formula & symmetry & functional & remark & formation energy [eV/atom] & experiment \\
\hline
Cd₃Zn₂S₄Te & Imm2, #44 & HSE06 & - & -0.8 & - \\
LuScSe2 & R-3m & AM05 & doubtful: it includes the strain energy of another functional's geometry & -1.6 & - \\
Ti3Ir2PdAl3 & P-62m & r2SCAN & - & -0.9 & - \\
CaHfO3 & R3c & RPA@r²SCAN & doubtful: it includes the strain energy of another functional's geometry & -3.6 & CaHfO3 (Pnma): formation enthalpy = -433 kcal/mol (298 K) \\
CdZn₄SSe₄ & R3m, #160 & r2SCAN & - & -0.8 & - \\
Bi₂InS₄Cl & C2/m, #12 & PBEsol & - & -0.6 & - \\
Al₇P₄Sb₃ & R3m, #160 & LDA & doubtful: it includes the strain energy of another functional's geometry & -0.3 & - \\
Cs₂K₂Cd₄As₃P & Cm, #8 & TM & doubtful: it includes the strain energy of another functional's geometry & -0.3 & - \\
Pt₂PdGa & Fmmm, #69 & PBEsol & - & -0.5 & - \\
TaNbSi₃As & Cm, #8 & HSE06 & - & -0.2 & - \\
Mn₂FeCoNi₈ & Fmmm, #69 & MACE-MPA-0 (machine-learned potential) & not the ground state & 0.0 & - \\
Sb4Te4SeS & P2/m & rVV10 & - & -0.2 & - \\
LaTi2TaO8 & I-4m2 & PBEsol & - & -3.0 & - \\
HfZrTa₂Ge₂ & I4mm, #107 & WC & doubtful: it includes the strain energy of another functional's geometry & -0.6 & - \\
CuAgSb & P4/nmm, #129 & r²SCAN-L & doubtful: it includes the strain energy of another functional's geometry & 0.1 & - \\
SrBi₂HfO₆ & R3, #146 & WC & doubtful: it includes the strain energy of another functional's geometry & -2.2 & - \\
Y₂BiO₂ & I4/mmm, #139 & SevenNet-0 (machine-learned potential) & - & -2.7 & - \\
Ti₃Sn₂S₅Se₅ & P3m1, #156 & r²SCAN+rVV10 & - & -1.0 & - \\
RhNiAs & F4̄3m, #216 & vdW-DF2 & doubtful: it includes the strain energy of another functional's geometry & 0.1 & - \\
ZrSiC₂ & P3m1, #156 & PBEsol & - & 0.0 & - \\
KRbAgRhF₆ & F4̄3m, #216 & r2SCAN & - & -2.3 & - \\
In2Sc3P4N & Cm & SOGGA & doubtful: it includes the strain energy of another functional's geometry & -0.8 & - \\
Ti₄IrZn₃ & P4/mmm, #123 & vdW-DF-cx & doubtful: it includes the strain energy of another functional's geometry & -0.4 & - \\
Sn2Hg2ZnS5 & R3m & LAK & doubtful: it includes the strain energy of another functional's geometry & -0.3 & - \\